[GGA-PBEsol] Ca2TaPt3Ge4 (calcium tantalum platinum germanide) (P-4m2, tetragonal), V_Pt⁰ defect (5-fold site), supercell of 30 atoms: density of states within about 0.4 eV of the Fermi energy = 0.423 states/eV per atom
[DFT-LDA] MgY2Ni intermetallic (P4/mmm, tetragonal): density of states within about 0.4 eV of the Fermi energy = 0.823 states/eV per atom
[SCAN+rVV10] RuCoCu2Al6 intermetallic (P3m1, trigonal), V_Cu⁰ defect (next to 8 Al and 3 Ru), supercell of 40 atoms: density of states within about 0.4 eV of the Fermi energy = 0.407 states/eV per atom
[HSE06 hybrid DFT] ScRhAu2 (I4/mmm): density of states within about 0.4 eV of the Fermi energy = 0.301 states/eV per atom
[r2SCAN meta-GGA] HfPdSi (hafnium palladium silicide) (P2_1/m, monoclinic), Ga_Si defect (next to 4 Hf and 5 Pd), 1 out of 12: density of states within about 0.4 eV of the Fermi energy = 0.278 states/eV per atom
[vdW-DF2] Ba2IrCuO6 (barium iridium copper oxide) (Fm-3m, cubic): density of states within about 0.4 eV of the Fermi energy = 0.977 states/eV per atom, maximum site-projected spin moment = 0.002 μ_B
[r2SCAN meta-GGA] CdHgS2 (cadmium mercury sulfide) (P4/mmm, tetragonal): density of states within about 0.4 eV of the Fermi energy = 0.214 states/eV per atom, mixing energy relative to CdS and HgS in the Fm-3m structure = 6.709 meV per atom
[r2SCAN meta-GGA] Ti6C3N2 (C2/m, monoclinic), O_C defect (site 1 of 2), 1 out of 9: density of states within about 0.4 eV of the Fermi energy = 0.339 states/eV per atom
[GGA-PBEsol] Hf2ZrAgN (hafnium zirconium silver nitride) (P2/m, monoclinic), As_N defect, 1 out of 6: density of states within about 0.4 eV of the Fermi energy = 0.572 states/eV per atom
[HISS] IrSnSe4 (iridium tin selenide) (C2/m, monoclinic), Cl_Se defect (next to 1 Ir and 2 Sn), 1 out of 24: density of states within about 0.4 eV of the Fermi energy = 0.405 states/eV per atom
[GGA-PBEsol] Ti4Pd intermetallic (I4/mmm, tetragonal): density of states within about 0.4 eV of the Fermi energy = 1.296 states/eV per atom
[r2SCAN meta-GGA] Hf2TaNb3N6 (hafnium tantalum niobium nitride) (P3m1, trigonal), Zr_Hf defect (site 1 of 2), 1 out of 8: density of states within about 0.4 eV of the Fermi energy = 0.253 states/eV per atom
[GGA-PBEsol] Ca2Rh3Pt intermetallic (R-3m, rhombohedral), Co_Rh defect, 1 out of 12: density of states within about 0.4 eV of the Fermi energy = 0.833 states/eV per atom, degree of spin polarisation around EF = -14.75 %, net spin magnetic moment per cell = 1.972 μ_B, maximum site-projected spin moment = 1.480 μ_B
[DFT-LDA] Sc4Se3S (Cmmm): density of states within about 0.4 eV of the Fermi energy = 0.523 states/eV per atom
[r2SCAN meta-GGA] Pt3Cu4Al (R3m): density of states within about 0.4 eV of the Fermi energy = 0.520 states/eV per atom
[r2SCAN+SOC] Cu2C3S3 (P-1, triclinic), Mg_S defect (site 1 of 3), 1 out of 12: density of states within about 0.4 eV of the Fermi energy = 0.149 states/eV per atom
[HSE06 hybrid DFT] Sc2SbBi (P6_3/mmc, hexagonal) (remark: doubtful): density of states within about 0.4 eV of the Fermi energy = 0.132 states/eV per atom
[GGA-PBEsol] A15 Cr3Ge, Co_Ge defect, 1 out of 8: density of states within about 0.4 eV of the Fermi energy = 0.807 states/eV per atom
[DFT-LDA] CaCu8Zn4 intermetallic (C2/m, monoclinic), Hg_Zn defect, 1 out of 8: density of states within about 0.4 eV of the Fermi energy = 0.349 states/eV per atom
[vdW-DF-C09] Au3Zn intermetallic (R-3m, rhombohedral), Pt_Au defect (next to 9 Au and 3 Zn), 8.33% Pt doping (remark: doubtful): density of states within about 0.4 eV of the Fermi energy = 0.341 states/eV per atom
[GGA-PBEsol] Ti2Sn intermetallic (Cmcm, orthorhombic), Sb_Sn defect, 1 out of 12: density of states within about 0.4 eV of the Fermi energy = 1.087 states/eV per atom
[vdW-DF-cx] Fe15Si (iron silicide) (Pm-3m, cubic): density of states within about 0.4 eV of the Fermi energy = 0.958 states/eV per atom, degree of spin polarisation around EF = 9.66 %, maximum site-projected spin moment = 2.389 μ_B
[r2SCAN meta-GGA] Ti5C3P2 (R-3m), B substituting for C (site 1 of 2), 1 in 12: density of states within about 0.4 eV of the Fermi energy = 0.397 states/eV per atom
[r2SCAN meta-GGA] Pt (I4/mmm, tetragonal), Rh_Pt defect, 1 out of 32: density of states within about 0.4 eV of the Fermi energy = 1.042 states/eV per atom